First-principles data

1. trigonal Zr3Pd4In2 (space group P-3m1, trigonal): r²SCAN density of states within about 0.2 eV of the Fermi level 0.500 states/eV per atom